At the r²SCAN level, Cu2SiSeS2 in Imm2, No. 44 shows a cell volume per atom of 19 Å³ per atom.
At the r2SCAN+rVV10 level, MgBeSn2As4 (magnesium beryllium tin arsenide) in I-4, No. 82 shows a cell volume per atom of 25 Å³ per atom.
At the r²SCAN level, HoNiSb2 (holmium nickel antimonide) in P4/nmm, No. 129 shows a cell volume per atom of 22 Å³ per atom.
At the r2SCAN+rVV10 level, Sc3SbTe3 in Pm-3m, No. 221 shows a cell volume per atom of 28 Å³ per atom.